Calculated properties

| Compound | Space group | Case | Theory | Remark | Common logarithm of the equilibrium F-to-host atom ratio in solid solution at 100 °C | Common logarithm of the equilibrium F-to-host atom ratio in solid solution at 400 °C | Common logarithm of the equilibrium F-to-host atom ratio in solid solution at 800 °C |
|---|---|---|---|---|---|---|---|
| NbAl₃ | No. 139 | F at an interstitial site, under 1 bar each of HF and H2, if no compound forms | r2SCAN | not checked against measurements | -32.4 | -19.9 | -14.0 |